DFT results

- a single Ir adatom at a B step (with a triangular microfacet) of Au(111): r2SCAN+rVV10 (remark: the adatom is metastable, as it's lower once it enters or rearranges the surface; functionals disagree on its spin) distance to the nearest Au atom (at the step's foot) 2.54 Å, Bader charge (at the step's foot) 0.03 e, magnitude of its Hirshfeld spin moment (at the step's foot) 1.05 μB